| crystal | space group | theory | remark | energy relative to the P3m1 phase [meV per atom] |
|---|---|---|---|---|
| SiC | #194 | SCAN | doubtful: it includes the strain energy of another functional's geometry | 847.0 |